First-principles data

Calculations on dicobalt hexacarbonyl tert-butylacetylene adsorbed on Ir(111), with a quarter layer of O in fcc hollows (2×2) (coverage 0.98 per nm², intact) with r²SCAN+rVV10 (remark: at best metastable, as a reacted form is lower in r2SCAN+rVV10) yield a largest Δd(Co-Co) on adsorption of 0.255 Å and a largest adsorption-induced change in C-H bond length of 0.190 Å.